* CaTi2Ir2 in I4/mmm, No. 139: r2SCAN density of states N(E) averaged over approximately E_F ± 0.4 eV 0.693 states/eV per atom
* CsO4Br(001) surface in I41/amd, No. 141, thickness t = 14.8 Å: r2SCAN surface energy 0.11 J/m^2
* clinopyroxene MgGeO3 in C2/c, No. 15, Ca substituting for Mg (Ca_Mg) (site 2 of 2), 1 of 8 replaced: HSE06 (remark: doubtful: it includes the strain energy of another functional's geometry) energy of substitution -0.53 eV
* TiCo2Ni3Al4 in P4mm, No. 99, Zn substituting for Al (Zn_Al) (site 2 of 4), with 5% zinc: vdW-DF2 density of states N(E) averaged over approximately E_F ± 0.4 eV 0.651 states/eV per atom, spin polarization ratio near the Fermi energy 3.64 %, total spin magnetic moment of the cell 2.015 Bohr magnetons, maximum site-projected spin moment 0.263 Bohr magnetons
* Ba2TiRuO6 in P4/mmm, No. 123, P substituting for O (P_O) (next to 2 Ru), 1 of 18 replaced: r2SCAN cell parameter a 4.047 Å, c-axis lattice parameter 8.089 Å, avg. dopant–NN distance (2 neighbors) 2.059 Å, relative variation of the volume per atom 4.116 %
* TiNiSi4 in C2/m, No. 12, neutral Si-site vacancy (V_Si) (next to 4 Ni and 6 Si), 36-atom supercell, elemental reference states: PBEsol formation enthalpy 1.21 eV
* MnRhSb in F-43m, No. 216: HSE06 density of states N(E) averaged over approximately E_F ± 0.2 eV 0.488 states/eV per atom, spin polarization ratio near the Fermi energy -4.80 %, maximum site-projected spin moment 4.312 Bohr magnetons
* MoAl4 in Cm, Ga substituting for Al (site 6 of 7), 1 in 24: GAM (remark: doubtful: this method may have relaxed the cell to another structure than the given one) energy of substitution -0.22 eV
* BaSr2O3 in Immm: GW (G0W0 from r2SCAN) theoretical largest gap near E_F 4.036 eV, theoretical E_gap (HOMO-LUMO) 4.036 eV
* EuCuOSe(100) surface in P4/nmm, No. 129, thickness t = 3.9 Å: PBEsol surface energy 0.63 J/m^2
* NbNiCuAl in F-43m, neutral Al-on-Nb antisite, 32-atom cell: r2SCAN average displacement of first-nearest-neighbor atoms away from the defect site -0.106 Å, displacement d_max of the most displaced host atom 0.206 Å
* GaAl2P2Sb(010) surface in Cm, No. 8, thickness t = 10.0 Å: HSE12s+SOC E_vac − E_VBM 5.72 eV